Calculated properties

## cubic BN (F-43m) with Si on 3.12% of the N sites (2.7×10²¹ cm⁻³), periodic array of neutral dopants, at the undoped r2SCAN lattice, site symmetry 3m, no spin-orbit coupling
r2SCAN results
remark: not checked against measurements; another form is close in energy, and other methods may prefer it
theoretical E − E_VBM of the second-lowest minority-spin impurity band in the gap, band average: 2.87 eV
theoretical onset of the second-lowest minority-spin impurity band within the bandgap above E_VBM: 2.60 eV
theoretical top of the second-lowest minority-spin impurity band in the gap above the valence band edge: 3.13 eV
occupation fraction of the 2nd-lowest minority-spin gap-state band: 0.0 %
silicon fraction of the 2nd-lowest minority-spin impurity band in the gap: 27 %
neighbor-atom character around Si of the second-lowest in-gap impurity band in the minority-spin channel: 33 %